{"formula": "CdS0.9375Te0.0625/AlP0.375Sb0.625 on InP(110)", "xc": "HSE06 + SOC", "remark": "this method failed a lab check: barrier for electrons", "conduction-band offset (AlP0.375Sb0.625 minus CdS0.9375Te0.0625) [eV]": 0.846}
{"formula": "interface of ZnTe with InAs grown on GaSb(110)", "xc": "HSE06 + SOC", "remark": "this method failed a lab check: barrier for electrons", "conduction-band offset (InAs minus ZnTe) [eV]": -1.569}
{"formula": "CdS0.625Se0.375/MgSe on ZnTe(001)", "xc": "HSE06 + SOC", "conduction-band offset (MgSe minus CdS0.625Se0.375) [eV]": 1.221, "valence-band offset (CdS0.625Se0.375 minus MgSe) [eV]": 0.493, "calculated band gap of CdS0.625Se0.375 [eV]": 1.674, "calculated band gap of MgSe [eV]": 3.387}
{"formula": "interface of Cd0.125Zn0.875O with ZnO grown on Cd0.125Zn0.875O(0001)", "xc": "HSE06 + SOC", "conduction-band offset (ZnO minus Cd0.125Zn0.875O) [eV]": 0.261, "calculated band gap of Cd0.125Zn0.875O [eV]": 2.140, "calculated band gap of ZnO [eV]": 2.479}
{"formula": "interface of In0.1875Ga0.8125As with InAs0.6875P0.3125 grown on InP(001)", "xc": "HSE06 + SOC", "conduction-band offset (InAs0.6875P0.3125 minus In0.1875Ga0.8125As) [eV]": -0.108, "valence-band offset (In0.1875Ga0.8125As minus InAs0.6875P0.3125) [eV]": 0.112, "calculated band gap of In0.1875Ga0.8125As [eV]": 0.626, "calculated band gap of InAs0.6875P0.3125 [eV]": 0.631}
{"formula": "Sr0.5Ca0.5SnO3/Ba0.5Pb0.5HfO3 on PrScO3(001)", "xc": "a dielectric-dependent hybrid + SOC", "remark": "this method failed a lab check: barrier for electrons", "conduction-band offset (Ba0.5Pb0.5HfO3 minus Sr0.5Ca0.5SnO3) [eV]": 0.663}
{"formula": "interface of Ge with Si0.3125Ge0.6875 grown on Ge(001)", "xc": "HSE06 + SOC", "conduction-band offset (Si0.3125Ge0.6875 minus Ge) [eV]": -0.151, "valence-band offset (Ge minus Si0.3125Ge0.6875) [eV]": 0.189, "calculated band gap of Ge [eV]": 0.716, "calculated band gap of Si0.3125Ge0.6875 [eV]": 0.753}
{"formula": "interface of GaAs with In0.4375Al0.5625As0.125P0.875 grown on GaAs(001)", "xc": "HSE06 + SOC", "conduction-band offset (In0.4375Al0.5625As0.125P0.875 minus GaAs) [eV]": 0.133, "valence-band offset (GaAs minus In0.4375Al0.5625As0.125P0.875) [eV]": 0.673, "calculated band gap of GaAs [eV]": 1.304, "calculated band gap of In0.4375Al0.5625As0.125P0.875 [eV]": 2.110}
{"formula": "interface of AlAs0.4375Sb0.5625 with Al0.375Ga0.625As0.4375Sb0.5625 grown on InP(001)", "xc": "HSE06 + SOC", "conduction-band offset (Al0.375Ga0.625As0.4375Sb0.5625 minus AlAs0.4375Sb0.5625) [eV]": 0.019, "valence-band offset (AlAs0.4375Sb0.5625 minus Al0.375Ga0.625As0.4375Sb0.5625) [eV]": -0.286, "calculated band gap of AlAs0.4375Sb0.5625 [eV]": 1.480, "calculated band gap of Al0.375Ga0.625As0.4375Sb0.5625 [eV]": 1.213}
{"formula": "interface of Zn0.875Cd0.125S0.125Se0.875 with Al0.5625Ga0.4375As grown on GaAs(110)", "xc": "HSE06 + SOC", "remark": "this method failed a lab check: barrier for electrons", "conduction-band offset (Al0.5625Ga0.4375As minus Zn0.875Cd0.125S0.125Se0.875) [eV]": 0.430}
{"formula": "interface of GaSb with Al0.1875Ga0.8125Sb grown on InAs(001)", "xc": "HSE06 + SOC", "conduction-band offset (Al0.1875Ga0.8125Sb minus GaSb) [eV]": 0.120, "valence-band offset (GaSb minus Al0.1875Ga0.8125Sb) [eV]": 0.080, "calculated band gap of GaSb [eV]": 0.610, "calculated band gap of Al0.1875Ga0.8125Sb [eV]": 0.810}
{"formula": "interface of GaAs0.5P0.5 with GaAs grown on GaAs(001)", "xc": "HSE06 + SOC", "conduction-band offset (GaAs minus GaAs0.5P0.5) [eV]": -0.287, "valence-band offset (GaAs0.5P0.5 minus GaAs) [eV]": -0.143, "calculated band gap of GaAs0.5P0.5 [eV]": 1.734, "calculated band gap of GaAs [eV]": 1.304}